Computed values

At the r2SCAN ΔSCF level, the nearest metal to an H on metal at an O vacancy holding one H (charge -1; with two electrons trapped on metals) in amorphous ternary oxide containing indium and gallium in a mole ratio of 1 to 2 (remark: not checked against measurements; a learned potential made the glass; some sites may ionize in a larger cell; some sites aren't minima in HSE06; some sites include a lasting rearrangement of the glass; most sites are probably less stable than at charge +1) shows a 1-standard-deviation spread of the Ga 2p XPS chemical shift over the 21 sites at which that atom is gallium of 0.24 eV.
According to r2SCAN ΔSCF, the nearest metal to an H on metal at an O vacancy holding one H (charge +1) in amorphous In-Ga-Zn oxide (In:Ga:Zn = 4:1:1) (remark: not checked against measurements; a learned potential made the glass) has a 1-standard-deviation spread of the Ga 2p XPS chemical shift over the 6 sites at which that atom is gallium of 0.21 eV.
At the LAK ΔSCF on r2SCAN geometries level, a metal with a share of the trapped electrons at interstitial H (charge -1; with two electrons trapped on metals) in amorphous InGaZnO_x (In/Ga/Zn molar ratio 2/1/2) (remark: not checked against measurements; a learned potential made the glass; some sites may ionize in a larger cell; most sites include a lasting rearrangement of the glass; most sites are probably less stable than at charge +1) shows a 1-standard-deviation spread of the Ga 2p XPS chemical shift over the 4 sites at which that atom is gallium of 0.28 eV.
At the r2SCAN ΔSCF level, the metal atom (of those within 4 Å) whose 1s level changes most at interstitial H (charge +1) in amorphous ternary oxide containing indium and gallium in a mole ratio of 1 to 5 (remark: not checked against measurements; a learned potential made the glass; some sites include a lasting rearrangement of the glass) shows a 1-standard-deviation spread of the Ga 2p XPS chemical shift over the 24 sites at which that atom is gallium of 0.27 eV and a 1-standard-deviation spread of the In 3d XPS chemical shift over the 8 sites at which that atom is indium of 0.25 eV.
According to LAK ΔSCF on r2SCAN geometries, a metal with a share of the trapped electrons at an O vacancy holding one H (charge -1; with two electrons trapped on metals) in amorphous InGaZnO_x (In/Ga/Zn molar ratio 5/1/3) (remark: not checked against measurements; a learned potential made the glass; most sites may ionize in a larger cell; most sites are probably less stable than at charge +1) has a 1-standard-deviation spread of the Ga 2p XPS chemical shift over the 4 sites at which that atom is gallium of 0.32 eV and a 1-standard-deviation spread of the In 3d XPS chemical shift over the 30 sites at which that atom is indium of 0.20 eV.
At the LAK ΔSCF on r2SCAN geometries level, the nearest metal to an H on metal at an O vacancy holding one H (charge -1; with two electrons trapped on metals) in low-density amorphous InGaZnO4 (5.53 g/cm³) (remark: not checked against measurements; a learned potential made the glass; some sites may ionize in a larger cell; some sites aren't minima in HSE06; some sites include a lasting rearrangement of the glass; most sites are probably less stable than at charge +1) shows a 1-standard-deviation spread of the Ga 2p XPS chemical shift over the 15 sites at which that atom is gallium of 0.35 eV.